Calculated properties

gas-phase formation of AlH$_3$ and SiH$_3$Cl from AlH$_2$Cl and SiH$_4$ via ligand exchange by r2SCAN-D4//ωB97X-D3(BJ) (remark: not checked against measurements) => reaction enthalpy at 298 K 80.1 kJ/mol
the gas-phase ligand exchange MoHCp(CO)3 + Al(CH3)3 → Mo(CH3)Cp(CO)3 + AlH(CH3)2 by ωB97M-V//ωB97X-D3(BJ) (remark: not checked against measurements) => reaction enthalpy at 298 K 82.6 kJ/mol, Gibbs energy of reaction at 100 °C and 1 bar 84.8 kJ/mol, Gibbs energy of reaction at 200 °C and 1 bar 85.1 kJ/mol, Gibbs energy of reaction at 300 °C and 1 bar 85.2 kJ/mol, Gibbs energy of reaction at 400 °C and 1 bar 85.3 kJ/mol
gas-phase ligand metathesis Sc(N(CH$_3$)$_2$)3 + Al(CH$_3$)$_3$ → Sc(N(CH$_3$)$_2$)2(CH$_3$) + Al(N(CH$_3$)$_2$)(CH$_3$)$_2$ by r2SCAN-D4//ωB97X-D3(BJ) (remark: not checked against measurements) => reaction enthalpy at 298 K 16.6 kJ/mol
gas-phase abstraction Ti(CH3)2Cp2 + CH3 → Ti(CH2)(CH3)Cp2 + CH4 by r2SCAN-D4//ωB97X-D3(BJ) (remark: the same calculation in ωB97M-V missed its lab check on transition metals' reaction enthalpies) => reaction enthalpy at 298 K -34.9 kJ/mol
gas-phase formation of GeH$_3$I and AlHI$_2$ from GeH$_4$ and AlI$_3$ via ligand exchange by r2SCAN-D4//ωB97X-D3(BJ) (remark: not checked against measurements) => reaction enthalpy at 298 K 65.5 kJ/mol
bimolecular gas-phase exchange WBr5 + SiH(CH3)3 → WHBr4 + SiBr(CH3)3 by ωB97M-V//ωB97X-D3(BJ) (remark: not checked against measurements; strong spin-orbit coupling is left out) => reaction enthalpy at 298 K -42.4 kJ/mol, Gibbs energy of reaction at 100 °C and 1 bar -45.7 kJ/mol, Gibbs energy of reaction at 200 °C and 1 bar -46.5 kJ/mol, Gibbs energy of reaction at 300 °C and 1 bar -47.2 kJ/mol, Gibbs energy of reaction at 400 °C and 1 bar -47.9 kJ/mol
gas-phase formation of TaH$_4$I and AlH$_2$I from TaH$_3$I$_2$ and AlH$_3$ via ligand exchange by PBE0-D3(BJ)//ωB97X-D3(BJ) (remark: not checked against measurements) => reaction enthalpy at 298 K 41.8 kJ/mol
the gas-phase protolysis TiBr3I + HI → TiBr2I2 + HBr by CCSD(T)//ωB97X-D3(BJ) (remark: the same calculation in ωB97M-V missed its lab check on transition metals' reaction enthalpies) => reaction enthalpy at 298 K 6.4 kJ/mol